crystal  space group  system  functional  remark  result
monoclinic InGa2NAsP  Pm, monoclinic  56% unlike-species pairs, Pm ordering  DFT-PBEsol  -  E − E(Pm order, 67% unlike pairs) -0.933 meV atom⁻¹
trigonal RuCoCu2Al6  P3m1, trigonal  -  HSE12  -  density of states within about 0.2 eV of the Fermi energy 0.245 states/eV per atom
Sr2BaAsPO8  R3m  -  DFT-PBEsol  -  median of the energy distribution of optical transitions 10.43 eV
orthorhombic InB3N2P2  Pmm2, orthorhombic  (010)-plane biaxial strain: -1.5%  r²SCAN+rVV10  -  mean atomic volume 14 Å3/atom
cubic ordered Sr3Al0.5In0.5O  Fm-3m, cubic  (001)-plane biaxial strain: +1.5%  DFT (r2SCAN)  -  crystal density 4.109 g cm⁻³; average nearest-neighbor distance ⟨dNN⟩ 2.805 angstrom; shortest bond length from O to its first coordination sphere 2.547 angstrom; distance from O to its farthest first-shell neighbor 2.634 angstrom; ε⊥ (normal to the (001) plane) -1.822 %
ScYAsSb  R3m  -  hybrid DFT (HSE06)  -  wavenumber of the lowest-lying optical phonon at the Brillouin zone centre (negative if imaginary) 131.1 cm-1
Zn3InAlTe6  R3  -  PET-OMat-S (machine-learned potential)  without LO-TO splitting  maximum zone-center phonon frequency (no LO-TO splitting) 297 cm-1
Cd2HgS2Te  Cm  at 1 GPa  hybrid DFT (HSE06)  -  calculated smallest valence-to-conduction band gap at the same k-point 0.955 eV